First-principles data

melt-quenched amorphous InGaZnO4 (quench rate 3 K/ps), O atom (bonded to 2 In and 2 Ga at 1.92 to 2.25 Å), non-defective cell, melt-quench realization 1
functional: HSE06 on r²SCAN geometries
remark: such values missed their lab check; a learned potential made the glass
quadrupole coupling C_Q of ¹⁷O: -1.68 MHz